First-principles data

Ag2SiS3 [Cmc21] was studied in r²SCANh, where its computed band gap equals 2.39 eV.